formula & space group & system & theory & remark & result \\
\hline
zirconium carbide (ZrC) & #225 & slip by 1/2[110] on (001) & r2SCAN & not checked against measurements & unstable stacking fault energy γ_usf with relaxation only normal to the slip plane 2916 mJ/m²; normalized displacement at the GSFE curve maximum, with atoms relaxed only normal to the fault plane 0.5; ideal shear strength (atoms relaxed only normal to the slip plane) 27.40 GPa \\
amorphous SiO2 with 4.1 OH per nm² & - & reaction O-H* + GeH4 → O-GeH3* + H2, 1.45 nm² cell, gas at 10 Pa & transition-state theory on ωB97M-V//r2SCAN+rVV10 & r2SCAN+rVV10 missed its lab check on sticking probabilities; one patch of a glass that a learned potential made; the adsorbed and transition states count from slightly different forms of the surface; the slab has a lower form & base-10 logarithm of the per-site net rate in s⁻¹ at 150 °C, assuming no competing reactions -16.3; base-10 logarithm of the per-site net rate in s⁻¹ at 250 °C, assuming no competing reactions -13.0; base-10 logarithm of the per-site net rate in s⁻¹ at 350 °C, assuming no competing reactions -10.7; base-10 logarithm of the per-site net rate in s⁻¹ at 450 °C, assuming no competing reactions -9.0 \\
gas-phase EI fragmentation MoF2Cl4 + e⁻ → [MoF2Cl3]⁺ + Cl + 2e⁻ & - & - & B2GP-PLYP-D3(BJ)//ωB97X-D3(BJ) & not checked against measurements & thermochemical threshold at 0 K 10.84 eV \\
SiC & P63mc & Se on Si's site at the single Shockley stacking fault (3,1) on (0001), 4H polytype, Zhdanov numbers counted towards the Si face, charge 0 & r2SCAN (VASP) & not checked against measurements; a lower structure may be missing & segregation energy at the site closest to the fault plane (relative to the bulk cubic site, negative if bound) 0.136 eV; energy of segregation from the cubic site of the bulk crystal to the preferred site close to the fault (negative when bound) -0.070 eV \\
MoO2F2 + CH3OH → MoO(CH3O)(OH)F2 (addition, gas phase) & - & - & ωB97X-D3(BJ) & - & reaction entropy change ΔS at 298 K and a pressure of 1 bar -154.6 J/(mol K); ΔZPVE from reactants to products 4.5 kJ/mol \\
Ru(0001) (clean surface) & - & (1,3-cyclohexadiene)(p-cymene)ruthenium adsorbed on a full inhibitor layer of (dimethylamino)trimethylsilane (bound by SiMe3(NMe2) → SiC5H14N* + ½ H2; 1.9 per nm²), less one molecule per cell,, cell footprint 1.57 nm², gas pressure set to 10 Pa & transition-state theory on optB88-vdW//r2SCAN+rVV10 & not checked against measurements; with estimated vibrations & lg θ_eq for molecular adsorption at 250 °C, with no reactions considered 0.0 \\
aqueous conversion of [Mg(NH3)(OH)(H2O)4]⁺ (octahedral, singlet) to [Mg(NH3)(OH)(H2O)2]⁺ (tetrahedral, singlet) & - & stoichiometry completed with H₂O(l) & r2SCAN-D4/SMD//B3LYP-D4 with no outer waters & not checked against measurements & standard Gibbs energy difference (products − reactants) at 25 °C 23.0 kJ/mol \\
gaseous trimethyl(pyrrolidino)silane (SiMe3(NC4H8)) & - & Si atom (bonded to N and 3 C), single molecule in vacuum & r2SCAN ΔSCF on r2SCAN+rVV10 geometries & - & Si 2p3/2 CEBE (vs. vacuum, calibrated to one measured line) 105.70 eV; silicon 2p3/2 core-electron binding energy shift (ΔCEBE) from Si bonded to 4 H in gaseous SiH4 -1.40 eV; initial-state term of ΔE_B(Si 2p3/2) relative to Si attached to 4 H in SiH4 gas -0.73 eV; Si 2p3/2 final-state shift (screening part only) vs. Si bonded to 4 H in SiH4(g) -0.67 eV \\
α-Al2O3 & R-3c & interstitial He, in the lowest form on its migration path & r2SCAN & not checked against measurements & lowest eigenvalue of the elastic dipole tensor in charge state 0 (positive for lattice expansion) 4.5 eV; middle principal value of the elastic dipole tensor P_ij at q = 0 (positive = expands the crystal) 4.5 eV; largest principal value of the elastic dipole tensor in charge state 0 (positive for lattice expansion) 5.5 eV \\
gas-phase reaction GaEt3(OH2) → GaEt3 + H2O & - & - & CCSD(T)//PBE0-D3(BJ) & - & bond dissociation enthalpy (BDE) at 298 K 37.5 kJ/mol \\
fluorosilicate glass (SiOF) with 7% F (modelled as Si36F8O68) & - & reaction Si-F + H2 → Si-H + HF of one molecule with one Si-F bond, at one 1.58 Å bond picked for a low product, with the attacked Si bonded to 1 F and 3 O, and the leaving F to 1 Si, with the molecule beside it, before it reacts & r2SCAN+rVV10 & the glass is a bond-switching model & Si···F separation of the attacked centre and the leaving atom 1.58 Å; Si–H distance (attacked atom to the molecule's attacking atom) 3.99 Å; interatomic distance between the reacting molecule's attacking H and the migrating H 0.74 Å; r(leaving F···transferred H) 3.09 Å \\
rock-salt magnesium oxide & - & barium substituting for magnesium (BaMg), with 1 × 10²⁰ cm⁻³ of charge-neutral defects & HSE06 (partly with r2SCAN force constants) + T-matrix and Boltzmann transport & the same calculation in r2SCAN missed its lab check & drop in κ_lat at T = 300 K 38 %; increase in inverse thermal conductivity at 300 K 11 m K/kW \\
the gas-phase dissociative electron attachment e⁻ + HSO2 → SO2⁻ + H & - & - & ωB97M-V//ωB97X-D3(BJ) & not checked against measurements & thermochemical threshold at 0 K -0.45 eV \\
reaction Ta(CH3O)5(g) + Si2Cl6(g) → TaSi2(s) + 5 CO(g) + 9/2 H2(g) + 6 HCl(g) & - & - & r2SCAN+rVV10//rev-vdW-DF2 & this method missed its lab check, putting depositions too far uphill & ZPE-uncorrected reaction energy (electronic energies only) 16.05 eV; ΔG at 200 °C with each gas at 1 bar 5.60 eV; ΔG at 300 °C with each gas at 1 bar 3.81 eV; ΔG at 400 °C with each gas at 1 bar 2.02 eV \\
structural model 2 of SiO2 on (001)-oriented Si & - & Si atom (bonded to 2 O at 1.62 Å, 1 N at 1.70 Å and 1 Si at 2.39 Å; bonded to the added N; 0.9 Å into the Si from the interface) at a regular Si-Si bond with added NH (charge 0; 1.4 Å into the Si from the interface) in a stack & r2SCAN ΔSCF on HSE06 geometries & atoms' shifts narrowly missed their lab check; one small model of the interface; the frozen core made Si's shifts 12% too large in test molecules & E_B(Si 2p, with defect) − E_B(Si 2p, same atom without defect) 0.39 eV \\
O-deficient, Ga-doped monoclinic ZrO2 (P21/c), 6.25% of cation sites holding Ga and 1.56% of O sites empty for charge neutrality & - & on a (001) polar-phase template at -1% epitaxial strain, in its own energetically favored orientation, one Zr30Ga2O63 quasirandom configuration & PBEsol & not checked against measurements & shortest edge length of the pseudo-cubic unit cell 4.991 Å; intermediate pseudo-cubic cell parameter 5.195 Å; maximum pseudocubic lattice parameter 5.326 Å \\